Simulation summary

Within LAK on r²SCAN geometries, MgZnO2 (Pmc21) with 12.5% of the Zn sites occupied by Ga (2.6×10²¹ cm⁻³) (periodically doped ordered alloy, neutral impurities, r2SCAN cell parameters from before doping, excluding SOC) (remark: the same calculation in HSE06 missed its lab check) is found to have a m*_opt along a (rigid-band model of the undoped host at the same electron density) of 0.587 m_e, an optical mass for E ∥ b in the rigid-band model of the undoped crystal at matched electron density of 0.606 m_e and an optical effective mass for E ∥ c (pure host, rigid bands, equal electron count) of 0.596 m_e.